First-principles data

monoclinic hafnium oxide in P21/c, Sr(Hf)-C(O) associate, charge +2, at a 3-fold site of O, C1 symmetry, local vibrational mode: the 2nd highest of 3, mainly a stretch of O-C; DFT (r2SCAN) (remark: its lab check passed, but had no case like this); harmonic wavenumber 1088 cm-1; harmonic wavenumber (¹³C in place of ¹²C at the defect's C) 1059 cm-1; harmonic wavenumber (¹⁸O in place of ¹⁶O at an O 1.35 Å from the defect's C) 1072 cm-1
amorphous SiO2 with 4.1×10¹⁴ OH/cm², reaction Al(iBu)3 → AlC8H18* + C4H9* (Al(iBu)3 = triisobutylaluminium), at a gas pressure of 10 Pa, in a 1.45 nm² simulation cell; transition-state theory on HSE06-D3(BJ)//r2SCAN+rVV10 (remark: r2SCAN+rVV10 missed its lab check on sticking probabilities; one patch of a glass that a learned potential made; the product can fall back, so it assumes a further step that takes 1 s; the slab has a lower form; with estimated vibrations); log10 of the net rate per site in s⁻¹, ignoring competing reactions (150 °C) -2.5; log10 of the net rate per site in s⁻¹, ignoring competing reactions (250 °C) -0.9; log10 of the net rate per site in s⁻¹, ignoring competing reactions (350 °C) -1.4; log10 of the net rate per site in s⁻¹, ignoring competing reactions (450 °C) -2.4
tungsten adatom layer on the silicon-terminated (112) surface of the tetragonal polymorph of WSi2, in-plane cell area 1.24 nm²; rev-vdW-DF2 (remark: not checked against measurements; the surface itself rearranges; lies above a mixture of thinner and denser layers in rev-vdW-DF2; may be far too high, as forms that rebuild the surface were set aside); mean formation energy per adsorbate (9.6 per nm², against W(s)) 0.98 eV
β-Ga2O3 in C2/m, Ti on Ga's site next to a vacancy of Ga, charge 0, spin 1, on the Ga site with 4 O at a mean 1.84 Å and the Ga site with 4 O at a mean 1.84 Å, about C2h symmetry, nucleus: O with 4 Ga at 1.88 to 2.10 Å, 2.74 Å from the atom with the most spin, mean of 4 alike; hybrid DFT (HSE06); isotropic ¹⁷O hyperfine coupling a -2.12 MHz; axial ¹⁷O hyperfine coupling b (A∥ = a + 2b) -2.34 MHz; quadrupole coupling eQVzz/h of ¹⁷O -2.30 MHz; field-gradient asymmetry η 0.39; net spin on the atom (in its Voronoi cell) 0.024 electrons; net s spin on the atom (in its PAW sphere) 0.001 electrons
ferroelectric Pca2_1 ZrO2(111) film sandwiched between Mo-terminated MoN(0001) electrodes under short-circuit conditions, 6 cation monolayers, single-domain state, abrupt contacts to NiAs-type MoN strained onto the film, P defined relative to centrosymmetric cubic fluorite; TASK on r2SCAN+rVV10 geometries (remark: not checked against measurements; the film became distorted at an interface); out-of-plane electric field in the film (negative if it opposes the polarization) -1.7 MV/cm
wurtzite aluminum nitride in P63mc, As(N); DD-RSH-CAM (remark: a charge may not be stable); transition level above valence band (0/-1) 6.35 eV; transition level below conduction band (0/-1) 0.05 eV
the aqueous oxidation of the Ge-Si bond of GeH(SiH3)2-SiH3 (a cluster model of SiGe) by peracetic acid, 3 further explicit waters, etchant at 1 mol/L, one-step oxidation; r2SCAN-D4/SMD//B3LYP-D4 (remark: this method missed its lab check; ωB97M-V's barriers for Ge and SiGe are far above those from measured etch rates); Gibbs energy barrier at 25 °C (largest rise from the reactants or any minimum reached first) 72.5 kJ/mol; log10 of the Eyring rate per bond in s⁻¹ (25 °C, 1 mol/L of etchant) 0.1
substitutional tungsten impurity on a host site 3.9 Å below the stepped (10-15) face of ruthenium; rev-vdW-DF2 (remark: this method missed its lab check on pure metals); substitution energy (W taken from solid W, Ru returned to solid Ru) -0.35 eV
4H-silicon carbide, Cu(Si), charge-state-specific ground-state geometry; hybrid DFT (HSE06) (remark: not checked against measurements); relaxation volume (charge 0) 3.4 Å³; slope of the formation energy with tensile biaxial strain in the (001) plane (charge 0) -89 meV/%; slope of the formation energy with tensile strain under uniaxial stress along [100] (charge 0) -35 meV/%
bare (110) face of tungsten, reaction HfCp(NMe2)3 → C11H22HfN3* + H* (by C-H scission; HfCp(NMe2)3 = (cyclopentadienyl)tris(dimethylamido)hafnium) at a full inhibitor layer of iodoethane (bound by EtI → C2H4* + I* + ½ H2; 2.7 per nm²), A = 1.48 nm² per cell; r2SCAN+rVV10 (remark: not checked against measurements; a product has no bond to the surface, and might desorb; the inhibitors move aside, over an unknown barrier); reaction energy (from the separated reactants to the adsorbed products) -0.35 eV
acetic acid adsorbed on bare TiN(100), coverage 0.86 per nm², intact; r2SCAN+rVV10; net Bader charge on the adsorbate -0.11 e; work function change on adsorption -0.39 eV
the gas-phase dissociative electron attachment e⁻ + In(MeCp) → In⁻ + MeCp; r2SCAN-D4//ωB97X-D3(BJ) (remark: not checked against measurements; an atom's spin-orbit lowering may be too small); thermochemical threshold energy at 0 K 2.53 eV
aqueous equilibrium [LaF5(H2O)]²⁻ + F⁻ ⇌ [LaF6(H2O)]³⁻; r2SCAN-D4/SMD//B3LYP-D4 with 12 explicit outer waters (remark: the same calculation in ωB97M-V/SMD missed its lab check; the method's mean absolute error on like measurements is 1.9 log units); log10 of the binding constant at 25 °C -2.4
Pca2_1 Hf0.5Zr0.5O2 (011) slab in vacuum (8 cation layers), polar axis c, Hf and Zr in alternate planes, at -1.5% biaxial strain, with 1 × (OH⁻ added on the positive face and H⁺ added on the negative face) per 36 Å² cell; r2SCAN+rVV10 (remark: not checked against measurements); mean cation Bader charge in cation layer 1 (counted from the polarization's positive face) 2.62 e; mean cation Bader charge in cation layer 2 (counted from the polarization's positive face) 2.64 e; mean cation Bader charge in cation layer 3 (counted from the polarization's positive face) 2.66 e; mean cation Bader charge in cation layer 4 (counted from the polarization's positive face) 2.66 e; mean cation Bader charge in cation layer 5 (counted from the polarization's positive face) 2.67 e; mean cation Bader charge in cation layer 6 (counted from the polarization's positive face) 2.67 e
an isolated pair of neutral Ar and Y atoms, lowest electronic state found; scalar-relativistic r2SCAN; highest occupied orbital energy (2 Å apart) -2.68 eV; highest occupied orbital energy (2.2 Å apart) -2.54 eV; highest occupied orbital energy (2.4 Å apart) -2.69 eV; highest occupied orbital energy (2.6 Å apart) -2.82 eV; highest occupied orbital energy (2.8 Å apart) -2.93 eV; highest occupied orbital energy (3 Å apart) -3.00 eV
a-InGaZnO (In:Ga:Zn = 1:4:1), O atom (bonded to 3 Ga; 2.84 Å from the defect) at an O vacancy holding one H (charge +1; as H on metal; the missing O was bonded to 3 Ga; nearest metals Ga at 1.8 Å, Ga at 2.0 Å, Ga at 2.1 Å, Ga at 2.8 Å and Ga at 3.4 Å); DFT (r2SCAN) (remark: such values missed their lab check; a learned potential made the glass); quadrupole coupling C_Q of ¹⁷O 5.75 MHz; field-gradient asymmetry η 0.22